First-principles data

Crystal  Space group  Functional  Remark  E_f [eV atom⁻¹]
TaMnIr2 intermetallic  I-4m2  r²SCAN+rVV10  not the ground state; doubtful: it includes the strain energy of another functional's geometry  -0.5
HfNbInC  P-3m1  MS-PBEl  -  -0.6
zirconium vanadium indium carbide Zr3VIn2C2  P3m1  PET-MAD-S 1.6 (machine-learned potential)  -  -0.7
Ca4SeTe3  Cmmm  PBEsol  -  -1.7
cesium palladium platinum selenide Cs2Pd2PtSe4  Fmmm  r²SCAN  -  -0.9
CdAl4As4S  R3m  HSE06  doubtful: it includes the strain energy of another functional's geometry  -0.7
MgZnSSe  P-4m2  N12  -  -0.9
Al5NP3As  R3m  MS0  doubtful: it includes the strain energy of another functional's geometry  -0.7
Zr5S2Se6Te2  P3m1  PET-OMat-S (machine-learned potential)  doubtful: it includes the strain energy of another functional's geometry  -1.3
Ta8Si3C  P422  r²SCAN  -  -0.4
B3AlP3Sb  Cm  HSE06  -  -0.2
cesium rubidium gold phosphide Cs3RbAu2P2  Pm  LDA  -  -0.5